Calculations on YRh2Ge2 [I4/mmm] with r²SCAN yield a mean Bader charge (Y) of 1.77 e, a mean Bader charge (Rh) of -0.70 e and a mean Bader charge (Ge) of -0.18 e. With r2SCAN+rVV10, we obtain for rhombohedral SrIn8Bi6 [R-3, No. 148] a mean Bader charge (Sr) of 1.38 e, a mean Bader charge (In) of 0.25 e and a mean Bader charge (Bi) of -0.56 e. With r²SCAN, we obtain for Sr3Fe3N5 [P-1] a mean Bader charge (Sr) of 1.46 e, a mean Bader charge (Fe) of 1.22 e and a mean Bader charge (N) of -1.61 e. With r2SCAN+rVV10, we obtain for orthorhombic C2H6N2O [P212121, No. 19] a mean Bader charge (C) of 0.60 e, a mean Bader charge (H) of 0.29 e, a mean Bader charge (O) of -0.85 e and a mean Bader charge (N) of -1.05 e.